Calculated properties

crystal; symmetry; system; method; remark; result
the reaction CH2NH2* → CH2* + NH2* on Si/Ti-terminated C54-TiSi2(131) (axes a < b < c); -; -; rev-vdW-DF2; -; "C-N distance in the transition state (breaking bond) 1.98 Å; magnitude of the transition state's imaginary frequency (rigid slab) 445 cm-1; net Bader charge on the adsorbate in the transition state -1.02 e; zero-point correction to the forward barrier -0.14 eV"
InGaZnO4; P2/m; Si on Ga's site, with its cations ordered, in its lowest form at each charge; DD-r²SCAN; not checked against measurements; "lowest principal value of the elastic dipole (positive if it expands the crystal) (charge +1, Fermi level at the valence band top) -8.3 eV; middle principal value of the elastic dipole (positive if it expands the crystal) (charge +1, Fermi level at the valence band top) -4.3 eV; highest principal value of the elastic dipole (positive if it expands the crystal) (charge +1, Fermi level at the valence band top) 4.2 eV"